Calculated properties

Calculations on the (010) surface of MnFe3Co2 [Cmmm] (11.9 Å film) with LDA (remark: doubtful: it includes the strain energy of another functional's geometry) yield a surface energy σ of 3.29 J m⁻².
Calculations on a BaYCo4P4(101) slab [#123] (slab thickness = 7.0 Å) with PET-OMat-S (machine-learned potential) yield a surface energy σ of 0.98 J m⁻².